Calculations on SrCdO2 [P3121, No. 152] (cell parameters taken from SrZnO2) with DFT (r2SCAN) yield a theoretical energy gap of 2.2 eV.
With evGW0@r²SCAN, we obtain for Rb$_2$TlI$_3$ [Immm] (+1.5% (001) biaxial strain) a theoretical energy gap of 5.7 eV.
Calculations on Pt$_2$AuZn$_3$ [P4/mmm] with PET-OMAD-S (machine-learned potential) yield a K$_0$ of 165 GPa.
With r²SCAN+D4, we obtain for RbKHgSe [I$\bar{4}$m2] an average ε$_∞$ of 5.531, an isotropically averaged refractive index n(λ → ∞) of 2.352 and an optical anisotropy Δn (n$_e$ − n$_o$) of -0.001.
Calculations on CaLaPrZn [I4/mmm] with PET-OMat-S (machine-learned potential) yield an E$_{form}$ of -0.1 eV atom⁻¹.
With DFT (r2SCAN), we obtain for NbRuMo$_4$ [Cmm2] a cell volume per atom of 16 Å³ per atom.
With DFT (PBEsol), we obtain for Zr$_2$Pt$_2$GaP [I$\bar{4}$2d] a theoretical E$_g$ (direct) of 1.166 eV.
Calculations on AgPt5 [P4/mmm] (on the lattice of AgAl5) with DFT (r2SCAN) yield a mean NN distance of 2.796 Å and an average distance from the Pt site to its 12 nearest neighbors of 2.826 Å.